Computed values

When an O atom (neighbours Ga at 1.91 Å (which has 5 O), Zn at 1.92 Å (5 O), Ga at 2.07 Å (5 O), Zn at 2.13 Å (5 O); 3.68 Å from the defect) at an O vacancy (charge 0; the missing O was bonded to 3 Ga; nearest metals Ga at 1.6 Å, Ga at 1.7 Å, Ga at 2.1 Å, Zn at 2.8 Å and Ga at 3.0 Å) in amorphous Ga-Zn oxide (Ga:Zn = 5:1) is calculated with LAK with a full core hole on r²SCAN geometries (remark: such values missed their lab check; a learned potential made the glass), the O K-edge XANES onset shift (same atom, with defect minus without) is 0.02 eV and the O K-edge XAS spectral centroid relative to that of the same atom in the absence of the defect is 0.34 eV. We ran r²SCAN with half a core hole on an O atom (of a hydroxyl; neighbours Zn at 2.13 Å (which has 5 O), In at 2.17 Å (6 O), In at 2.27 Å (6 O); H at 0.978 Å; 0.98 Å from the defect) at interstitial H (charge +1; as a hydroxyl; nearest metals Zn at 2.4 Å, In at 2.5 Å, Zn at 2.5 Å, In at 2.9 Å and Zn at 3.1 Å) in amorphous In-Zn oxide (In:Zn = 2:1) (remark: such values missed their lab check; a learned potential made the glass) and found that its O K-edge XANES onset shift (same atom, with defect minus without) is 2.11 eV and its O K-edge XAS spectral centroid relative to that of the same atom in the absence of the defect is 1.29 eV. When an O atom (neighbours Ga at 1.84 Å (which has 4 O), Zn at 1.90 Å (3 O), Zn at 2.13 Å (4 O), In at 2.37 Å (6 O); 3.01 Å from the defect) at an O vacancy (charge +2; the missing O was bonded to 1 In, 1 Ga and 1 Zn; nearest metals Zn at 2.4 Å, In at 2.9 Å, Ga at 3.2 Å, Ga at 3.3 Å and Ga at 3.4 Å) in amorphous 1:3:2 indium-gallium-zinc oxide is calculated with r²SCAN with half a core hole (remark: such values missed their lab check; a learned potential made the glass), the O K-edge XANES onset shift (same atom, with defect minus without) is -0.11 eV and the O K-edge XAS spectral centroid relative to that of the same atom in the absence of the defect is 0.09 eV. When an O atom (of a hydroxyl; neighbours Ga at 1.88 Å (which has 4 O), Ga at 1.90 Å (4 O); H at 1.003 Å; 1.0 Å from the defect) at interstitial H (charge +1; as a hydroxyl; nearest metals Ga at 2.4 Å, Ga at 2.5 Å, Zn at 2.8 Å, Zn at 2.8 Å and Ga at 3.0 Å) in amorphous Ga-Zn oxide (Ga:Zn = 1:1) is calculated with r²SCAN with a full core hole (remark: such values missed their lab check; a learned potential made the glass), the O K-edge XANES onset shift (same atom, with defect minus without) is 2.58 eV and the O K-edge XAS spectral centroid relative to that of the same atom in the absence of the defect is 1.14 eV. We ran LAK with a full core hole on r²SCAN geometries on an O atom (neighbours Zn at 2.00 Å (which has 4 O), In at 2.11 Å (5 O), In at 2.19 Å (6 O), In at 2.41 Å (5 O); 3.24 Å from the defect) at an O vacancy (charge 0; the missing O was bonded to 3 In; nearest metals In at 1.7 Å, In at 1.8 Å, In at 2.1 Å, In at 3.5 Å and In at 3.8 Å) in amorphous In-Zn-O with In:Zn = 5:1 (remark: such values missed their lab check; a learned potential made the glass; it may ionize in a larger cell) and found that its O K-edge XANES onset shift (same atom, with defect minus without) is 0.06 eV and its O K-edge XAS spectral centroid relative to that of the same atom in the absence of the defect is 0.04 eV. When an O atom (neighbours Ga at 1.80 Å (which has 4 O), Ga at 1.87 Å (5 O), In at 2.19 Å (6 O); 2.49 Å from the defect) at an O vacancy (charge +2; the missing O was bonded to 2 In and 2 Ga; nearest metals In at 2.1 Å, Ga at 2.4 Å, Ga at 2.5 Å, In at 2.5 Å and Ga at 3.6 Å) in amorphous In-Ga-O with In:Ga = 1:2 is calculated with LAK with a full core hole on r²SCAN geometries (remark: such values missed their lab check; a learned potential made the glass), the O K-edge XANES onset shift (same atom, with defect minus without) is -0.39 eV and the O K-edge XAS spectral centroid relative to that of the same atom in the absence of the defect is -0.37 eV. When an O atom (of a hydroxyl; neighbours Ga at 1.93 Å (which has 4 O), Ga at 1.98 Å (5 O); H at 1.003 Å; 1.0 Å from the defect) at interstitial H (charge +1; as a hydroxyl; nearest metals Ga at 2.3 Å, Ga at 2.4 Å, Ga at 2.7 Å, Ga at 3.0 Å and Ga at 3.0 Å) in amorphous 1:4:1 indium-gallium-zinc oxide is calculated with LAK with a full core hole on r²SCAN geometries (remark: such values missed their lab check; a learned potential made the glass), the O K-edge XANES onset shift (same atom, with defect minus without) is 1.69 eV and the O K-edge XAS spectral centroid relative to that of the same atom in the absence of the defect is 0.91 eV. When an O atom (of a hydroxyl; neighbours In at 2.18 Å (which has 5 O), In at 2.26 Å (5 O), In at 2.28 Å (5 O); H at 0.999 Å; 1.0 Å from the defect) at interstitial H (charge +1; as a hydroxyl; nearest metals In at 2.5 Å, In at 2.5 Å, Zn at 2.6 Å, In at 2.7 Å and In at 2.7 Å) in amorphous InGaZnO4 of low density (4.75 g/cm³) is calculated with r²SCAN with a full core hole (remark: such values missed their lab check; a learned potential made the glass), the O K-edge XANES onset shift (same atom, with defect minus without) is 1.96 eV and the O K-edge XAS spectral centroid relative to that of the same atom in the absence of the defect is 1.17 eV.